First-principles data

formula  space group  functional  lowest optical-branch frequency at the BZ center (negative for an imaginary mode) [cm⁻¹]
InGaAs2O8  P-1  MACE-MPA-0 (machine-learned potential)  103.8